compound  symmetry  case  method  WF [eV]
Al7 O16 Sr6 (100) surface  I-43d  outermost layer SrO2, subsurface 2 O  DFT-r2SCAN  2.33